Computed values

At the LAK on r2SCAN geometries level, an O atom (bonded to 1 In, 1 Ga and 2 Zn; 3.00 Å from the defect) at interstitial H (charge +1; as a hydroxyl; nearest metals Zn at 2.3 Å, Ga at 2.5 Å, Zn at 2.6 Å, Ga at 2.7 Å and Zn at 3.4 Å) in InGaZnO₄ in the amorphous state (remark: such values missed their lab check; a learned potential made the glass) shows a C_Q(¹⁷O) of 3.21 MHz.